First-principles data

LaSn [Cmmm]
functional: r²SCAN
states at the Fermi level per eV per atom of its element (La 5d): 0.60
states at the Fermi level per eV per atom of its element (La 4f): 0.10
states at the Fermi level per eV per atom of its element (Sn 5s): 0.043
states at the Fermi level per eV per atom of its element (Sn 5p): 0.25

CrV5(PO4)6 [P1]
functional: r2SCAN+U
elastic constant (C44): 62.1 GPa
elastic constant (C55): 45.6 GPa
elastic constant (C66): 54.7 GPa
elastic constant (C14): -8.9 GPa
elastic constant (C15): -7.8 GPa
elastic constant (C16): -11.4 GPa